Calculated properties

Q: What does HISS+SOC give for orthorhombic ordered In₀.₂₅Al₀.₇₅P₀.₅Sb₀.₂₅As₀.₂₅ [Amm2] (under 4.5 GPa)?
A: The computed band gap is 0.54 eV.